First-principles data

We ran DFT (PBEsol) on tetragonal Cs2UI5Br [I4mm, No. 107] and found that its ρ_calc is 5.118 g/cc, its avg. NN distance rNN is 3.169 angstrom, its length of lattice vector a is 8.308 angstrom, its unit-cell parameter c is 11.45 angstrom, its average Br nearest-neighbor distance is 2.723 angstrom and its average I nearest-neighbor distance is 2.978 angstrom.
We ran HSE06 hybrid DFT on the (11-20) facet of hexagonal ordered Ti2CS0.5Se0.5 [P-6m2, No. 187] (4.8 Å film) (remark: doubtful: it includes the strain energy of another functional's geometry) and found that its γ_surf is 2.16 J/m2.
We ran PET-MAD-S 1.6 (machine-learned potential) on hexagonal Mg3La3Pt2Pd [P-62m, No. 189] and found that its polycrystalline shear modulus in the Voigt-Reuss-Hill approximation is 24.49 GPa, its Young's modulus (Voigt–Reuss–Hill average) is 64.81 GPa, its C11 is 83.54 GPa, its C12 is 40.93 GPa, its C13 is 52.29 GPa and its C33 is 98.94 GPa.
We ran AM05 on a Br-on-Te substitution (Br_Te) (site 1 of 2) in orthorhombic ordered PbS0.2Se0.4Te0.4 [Fmm2, No. 42] (1 in 6) (remark: doubtful: it includes the strain energy of another functional's geometry) and found that its substitutional energy is -0.32 eV.
When the (110) facet of monoclinic Hf2Se3 [P21/m, No. 11] (12.7 Å film) is calculated with HISS (remark: doubtful: it includes the strain energy of another functional's geometry), the γ_surf is 1.32 J/m2.
We ran rVV10 on a sheet of InGeTe3 [P-31m] (4 layers) (remark: doubtful: the gap is so narrow that the bands may be inverted) and found that its direction-averaged hole mass mh (harmonic mean) is 0.322 m0.
When the (010) facet of monoclinic Pt2NiCuAl6 [Cm, No. 8] (8.3 Å film) is calculated with r2SCAN meta-GGA (remark: doubtful), the DOS within ~0.2 eV of EF is 0.359 states/eV per atom.
When a 2D slab of Al6TeSe5 is calculated with WC (remark: doubtful: it includes the strain energy of another functional's geometry), the ΔE_mix vs. isostructural 2D AlTe and 2D AlSe is 5.429 meV atom⁻¹.
We ran vdW-DF on the (10-10) facet of hexagonal ScCuGe [P-62m, No. 189] (22.3 Å film) and found that its E_vac − EF is 2.83 eV.
We ran HSE06 hybrid DFT on a neutral native Mo interstitial (Mo_i) in monoclinic MoO2Cl2 [Cc, No. 9] (30-atom cell) and found that its calculated occupied-unoccupied gap is 1.091 eV and its net spin magnetization integrated over the cell is 2 μ_B.
We ran HSE12s on a slab cut parallel to the (100) plane of Ag4Al3 (about 11 Å thick ({211} on the underlying cubic axes), with Cu for the outermost Ag) and found that its calculated electronic band gap is 0.00 eV.
When orthorhombic Ca2Au2Cu [Immm, No. 71] is calculated with r2SCAN meta-GGA, the length of lattice vector a is 4.107 angstrom, the cell parameter along the b axis is 6.271 angstrom, the unit-cell parameter c is 8.635 angstrom, the ρ_calc is 8.029 g/cc, the avg. NN distance rNN is 2.805 angstrom and the minimum distance between any two atoms is 2.647 angstrom.
We ran HSE06 hybrid DFT on the (001) surface of Cd2SSe [Pmmn] (7.8 Å film) and found that its ionisation energy is 5.46 eV.
When the (010) facet of orthorhombic PdNiGeSi [Pmc21, No. 26] (17.8 Å film) is calculated with r2SCAN meta-GGA, the γ_surf is 1.74 J/m2.
When Ta3Zr3GaBi2 [P-62m] is calculated with MACE-MPA-0 (machine-learned potential), the volume is 20.8 Å³/atom.
When an Al-on-Si substitution (Al_Si) (site 1 of 3) in orthorhombic NbTi5Si6 [Immm, No. 71] (1 in 12) is calculated with r²SCAN+SOC (remark: doubtful: it includes the strain energy of another functional's geometry), the substitutional energy is 0.06 eV.
When the (100) surface of Sc3PdGe3 [C2/m] (9.5 Å film) is calculated with r2SCAN meta-GGA, the DOS within ~0.2 eV of EF is 0.613 states/eV per atom.
When triclinic Sn8Si7C [P1, No. 1] is calculated with HSE03, the DOS within ~0.4 eV of EF is 0.101 states/eV per atom.
When a neutral Sb-on-B antisite defect (Sb_B) (site 2 of 2) in monoclinic InGa2B2Sb5 [Cm, No. 8] (30-atom cell, from the pure elements) is calculated with HSE06 hybrid DFT (remark: doubtful: it includes the strain energy of another functional's geometry), the energy of formation is -0.03 eV.
When Pt substituting for Au in MnPd9Au2 [P4/mmm] (1 in 8) is calculated with DFT (PBEsol), the substitutional energy is 0.21 eV.
We ran r2SCAN meta-GGA on a neutral Au-on-Al antisite defect (Au_Al) in rhombohedral Mg2ScAu4Al [R-3m, No. 166] (32-atom cell, from the pure elements) and found that its energy of formation is 0.42 eV.
When the (010) facet of monoclinic HgSn3SbAs [P21/m, No. 11] (4.1 Å film) is calculated with DFT (PBEsol) (remark: doubtful), the E_vac − EF is 4.40 eV.
We ran HSE12 on a (100) film of EuTiO3Cl (about 9 Å thick, with Se for the outermost O) and found that its largest local magnetic moment (spin contribution) is 6.014 μ_B.
We ran DFT (PBEsol) on the (101) surface of Cu2SiSe4 [I-42m] (18.9 Å film) and found that its E_vac − EF is 5.41 eV.